aluminum niobate in I4<sub>1</sub>md, #109, +2.25% [001]/[100] shear strain / GGA-PBEsol / computed direct band gap: 2.125 eV
Cs<sub>2</sub>HgClBr<sub>3</sub> in Immm, #71, (100)-plane biaxial strain: +1%, cell clamped out of plane / LDA / computed direct band gap: 2.039 eV